{"formula": "RhPd2Cu5(100)", "sg": "I4/mmm, No. 139", "case": "film 5.7 angstroms in thickness", "xc": "LDA", "remark": "doubtful: it includes the strain energy of another functional's geometry", "γ_surf [J/m^2]": 2.3}
{"formula": "MgNiSn2", "sg": "Cmmm", "case": "(100) surface, 6.9 Å film", "xc": "HSE06", "remark": "doubtful: it includes the strain energy of another functional's geometry", "γ_surf [J/m^2]": 0.8}
{"formula": "La2Pd6Sn", "sg": "P-3m1", "case": "(10-11) surface, 11.6 Å film", "xc": "PET-OMAD-S (machine-learned potential)", "γ_surf [J/m^2]": 1.2}
{"formula": "YZnRhGe2(100)", "sg": "I-4m2, No. 119", "case": "film 8.0 angstroms in thickness", "xc": "r2SCAN", "γ_surf [J/m^2]": 1.4}
{"formula": "CaCu4Zn2", "sg": "I4/mmm", "case": "(101) surface, 11.7 Å film", "xc": "WC", "remark": "doubtful: it includes the strain energy of another functional's geometry", "γ_surf [J/m^2]": 1.8}
{"formula": "Ca2HfO4(100)", "sg": "Pbam, No. 55", "case": "film 11.4 angstroms in thickness", "xc": "r2SCAN", "γ_surf [J/m^2]": 1.6}
{"formula": "MnCo4Pd(110)", "sg": "P2/m, No. 10", "case": "film 6.6 angstroms in thickness", "xc": "HSE06", "remark": "doubtful: it includes the strain energy of another functional's geometry", "γ_surf [J/m^2]": 1.5}
{"formula": "BaIrNiZn", "sg": "R3m", "case": "(11-20) surface, 6.4 Å film", "xc": "BEEF-vdW", "remark": "doubtful: it includes the strain energy of another functional's geometry", "γ_surf [J/m^2]": 0.9}
{"formula": "tetragonal CePdAl3(100)", "case": "film 4.3 angstroms in thickness", "xc": "r²SCAN+D3(BJ)", "γ_surf [J/m^2]": 1.7}
{"formula": "ZrP2O7 (zirconium(IV) pyrophosphate)", "sg": "Pnnm, No. 58", "case": "(001) slab, film 10.9 angstroms in thickness", "xc": "HSE06", "γ_surf [J/m^2]": 1.2}
{"formula": "Sc3FeGa3Sn2", "sg": "P-62m", "case": "(10-10) surface, 6.0 Å film", "xc": "HSE06", "remark": "doubtful: it includes the strain energy of another functional's geometry", "γ_surf [J/m^2]": 1.0}
{"formula": "BaBi3(311)", "sg": "Pm-3m, No. 221", "case": "film 7.6 angstroms in thickness", "xc": "PET-OMAD-S (machine-learned potential)", "γ_surf [J/m^2]": 0.4}
{"formula": "TiMoAl4(110)", "sg": "Imma, No. 74", "case": "film 8.2 angstroms in thickness", "xc": "r2SCAN", "γ_surf [J/m^2]": 1.9}
{"formula": "Sc3InN4", "sg": "Pmmn", "case": "(001) surface, 12.7 Å film", "xc": "LDA", "remark": "doubtful: it includes the strain energy of another functional's geometry", "γ_surf [J/m^2]": 2.1}
{"formula": "SrYZn2Ga2(11-20)", "sg": "P-3m1, No. 164", "case": "film 4.4 angstroms in thickness", "xc": "HSE06", "remark": "doubtful: it includes the strain energy of another functional's geometry", "γ_surf [J/m^2]": 1.1}
{"formula": "MgNiSi(100)", "sg": "P4/nmm, No. 129", "case": "film 5.8 angstroms in thickness", "xc": "LDA", "remark": "doubtful: it includes the strain energy of another functional's geometry", "γ_surf [J/m^2]": 1.5}
{"formula": "AuGaS2(11-20)", "sg": "R-3m, No. 166", "case": "film 3.6 angstroms in thickness", "xc": "SevenNet-0 (machine-learned potential)", "γ_surf [J/m^2]": 0.0}
{"formula": "Ba2SrPd(010)", "sg": "Immm, No. 71", "case": "film 12.1 angstroms in thickness", "xc": "r2SCAN", "γ_surf [J/m^2]": 0.4}
{"formula": "NbW2(10-10)", "sg": "P-3m1, No. 164", "case": "film 7.8 angstroms in thickness", "xc": "PBEsol", "γ_surf [J/m^2]": 3.5}
{"formula": "LaCuIn(10-10)", "sg": "P-62m, No. 189", "case": "film 6.4 angstroms in thickness", "xc": "BEEF-vdW", "remark": "doubtful: it includes the strain energy of another functional's geometry", "γ_surf [J/m^2]": 1.1}
{"formula": "TaNiGe(010)", "sg": "Pnma, No. 62", "case": "film 7.5 angstroms in thickness", "xc": "SG4", "remark": "doubtful: it includes the strain energy of another functional's geometry", "γ_surf [J/m^2]": 2.7}
{"formula": "RhTeS2(11-20)", "sg": "R-3m, No. 166", "case": "film 3.5 angstroms in thickness", "xc": "r²SCAN+D3(BJ)-ATM+SOC", "remark": "doubtful: it includes the strain energy of another functional's geometry", "γ_surf [J/m^2]": 0.6}
{"formula": "AgSnBi(100)", "sg": "I4mm, No. 107", "case": "film 6.7 angstroms in thickness", "xc": "PBEsol", "γ_surf [J/m^2]": 0.5}
{"formula": "BiNbO4 (bismuth orthoniobate)", "sg": "C2/c, No. 15", "case": "(010) slab, film 5.6 angstroms in thickness", "xc": "MS1", "remark": "doubtful: it includes the strain energy of another functional's geometry", "γ_surf [J/m^2]": 0.7}